First-principles data

HISS run on missing O atom near the interface of amorphous HfO₂ with amorphous InGaZn₄O₇, interface 1, depth 5.4 Å into a-HfO₂, 3 hafnium neighbors (remark: one site in one model; one charge is only metastable; the glass itself may hold the carrier; the same calculation in HSE06 missed its lab check) finished: thermodynamic charge-state transition energy (+1/0) measured from the valence band top of amorphous InGaZn₄O₇ = 4.08 eV